[GLLB-SC] rhombohedral Cs4RbCuSb2 (space group R-3m, No. 166), under uniaxial strain of -1% in the [1-100] direction: average electron effective mass = 0.26 m0
[LDA] scheelite-type calcium molybdate, +1% (001) biaxial strain: total energy per atom referenced to zero strain = 1.511 meV/atom, average in-plane stress (tensile positive) = 1.931 GPa